Simulation summary

HISS run on C vacancy near the interface of SiO2 on 4H-SiC(11-20), site coordinated to 4 Si in the 4H-SiC layer, at a distance of 3.8 Å from interface 2 (remark: one site in one model; a metastable level in HSE06; a nearby site is lower; a lower state of another sort isn't counted; the same calculation in HSE06 missed its lab check) finished: +2/+1 CTL referenced to the 4H-SiC VBM = 1.80 eV